Calculations on CdO₃Ti (Imma, no. 74) with DFT-PBEsol yield a hole mass (harmonic mean over directions) of 1.675 m_e.
With WC, we obtain for InO₇Si₂Y (C2, no. 5) (remark: doubtful) a hole mass (harmonic mean over directions) of 2.451 m_e.
With DFT (r2SCAN), we obtain for Cs₂LiS₄V (Fddd, no. 70) a hole mass (harmonic mean over directions) of 2.269 m_e.
With SCAN, we obtain for AgAlO₂ (R3m, no. 160) (pressure: 4.5 GPa) a hole mass (harmonic mean over directions) of 1.305 m_e.
With rev-vdW-DF2, we obtain for Sc2Ge2Te5 (P-3m1) (-1% biaxial strain in the (11-20) plane) (remark: doubtful) a hole mass (harmonic mean over directions) of 0.772 m_e.
With DFT-PBEsol, we obtain for Ge₃N₈Si₃ (Pm, no. 6) (-2% (001) biaxial strain) (remark: doubtful) a hole mass (harmonic mean over directions) of 1.514 m_e.
Calculations on C₂SiSn (P3m1, no. 156) with DFT-PBE yield a hole mass (harmonic mean over directions) of 0.459 m_e, a shear modulus (Hill average) of 114.4 GPa, a Young's modulus (Hill average) of 276.1 GPa, an elastic constant C11 of 318.2 GPa and an elastic constant C12 of 84.66 GPa.
With DFT (LDA), we obtain for AlGaO₄Zn (R3m, no. 160) (remark: doubtful) a hole mass (harmonic mean over directions) of 1.199 m_e.
With DFT-PBE, we obtain for ClO₄PSn₂ (Ama2, no. 40) (+1.6% (001) biaxial strain) a hole mass (harmonic mean over directions) of 0.711 m_e.
With vdW-DF, we obtain for Hf2N2O (Cmc21) (remark: doubtful) a hole mass (harmonic mean over directions) of 2.056 m_e.
With WC, we obtain for a 2D slab of CdI₂ (in-plane ε_xx = ε_yy = -1%) (remark: doubtful) a hole mass (harmonic mean over directions) of 0.716 m_e.
With DFT-PBE, we obtain for a 2D slab of SSe₃Ti₂ a hole mass (harmonic mean over directions) of 0.399 m_e.